DFT results

1. orthorhombic Ge3 La2 Rh4 Zn1 [C222, #21], Sn_{Ge} (4-fold site), 1 of 9 replaced: optB86b-vdW average DOS within approximately ±0.4 eV of the Fermi level 0.624 states/eV per atom
2. tetragonal Rh3 Si1 [I4/mcm, #140]: MACE-MPA-0 (machine-learned potential) lowest zone-center optical phonon frequency (negative if imaginary) 39.36 cm-1
3. Hf3RhPd2Al3 [P-62m], (10-10) surface, 6.2 Å film: HSEsol (remark: doubtful: it includes the strain energy of another functional's geometry) E_surf 2.3 J/m2
4. tetragonal Lu1 Nb1 O4 [I4_1/amd, #141]: MACE-MPA-0 (machine-learned potential) V/N 14 Å^3/atom
5. monoclinic Ba1 Pd8 Pt4 [C2/m, #12], neutral V_{Pd} (10-fold site), 26 atoms per supercell: r2SCAN+SOC average DOS within approximately ±0.4 eV of the Fermi level 1.110 states/eV per atom
6. monoclinic B1 La1 Pt3 [Pm, #6]: HSE06 hybrid DFT average DOS within approximately ±0.4 eV of the Fermi level 0.125 states/eV per atom
7. cubic Ga1 Ni4 Zr1 [F-43m, #216], neutral V_{Zr}, 24 atoms per supercell: r2SCAN+SOC average DOS within approximately ±0.4 eV of the Fermi level 0.764 states/eV per atom
8. tetragonal Cu2 Pt2 Y1 [I4/mmm, #139], neutral Cu_{i}, 25 atoms per supercell: r2SCAN meta-GGA maximum host-atom displacement Δr_max 0.704 Å
9. Ba5RhAu2 [Pbam], (100) surface, 9.0 Å film: PET-OMAD-S (machine-learned potential) E_surf 0.2 J/m2
10. tetragonal Bi1 Sc2 Sn3 [I4_1/amd, #141], neutral Sc_{i}, 24 atoms per supercell: r2SCAN meta-GGA maximum host-atom displacement Δr_max 1.023 Å
11. tetragonal Sn2 Ta1 [I4/mcm, #140], (101) slab, 8.6 Å thick film: MS-PBEl (remark: doubtful: it includes the strain energy of another functional's geometry) E_surf 1.2 J/m2
12. monoclinic Ba2 C2 Cl1 [C2/c, #15]: r2SCAN meta-GGA calculated band gap 0.0 eV
13. tetragonal Co1 Cr4 In1 Se8 [I-4m2, #119], P_{Se} (next to 3 Cr and 1 In), 1 of 16 replaced: DFT (PBEsol) energy of substitution 0.5 eV
14. orthorhombic ordered In0.2Ga0.4Al0.4N [Imm2, #44], neutral In_{Ga}, relative to the pure elements, supercell of 30 atoms: HSE06 hybrid DFT formation enthalpy 1.6 eV
15. Pt1 Si1 Y2, slab model of the (001) surface, with a thickness of about 7 Å, orientation given in the ordered crystal's own axes: HSEsol+SOC (remark: doubtful) average DOS within approximately ±0.2 eV of the Fermi level 0.246 states/eV per atom
16. tetragonal Co1 Ni2 Pd1 [P4/mmm, #123], (110) slab, 7.3 Å thick film: vdW-DF2 WF 5.3 eV